## Co$_{4}$Al$_{3}$Si in P4/mmm, pressurized to 10 GPa
AM05 results
magnetic moment: 0.11 μ_B/atom

## CoNi$_{5}$ in P4/mmm, +1.5% (001) biaxial strain
HSE03 results
magnetic moment: 1.01 μ_B/atom

## Co$_{4}$NiAl$_{3}$ in P4mm, +3.38% [001]/[100] shear strain
PBEsol results
magnetic moment: 0.60 μ_B/atom

## Co$_{7}$Au$_{2}$ in P-31m
vdW-DF-cx results
magnetic moment: 1.28 μ_B/atom